Calculations on Se on Ge's site in zinc-blende GeSi in F-43m (ordered model, charge +2) with HSE06 (remark: from a small supercell, whose images affect the defect strongly) yield a distance from Se to Si (the 4 nearest Si) of 2.52 Å and a stretching force constant between Se and Si (the 4 nearest Si) of 2.6 eV/Å².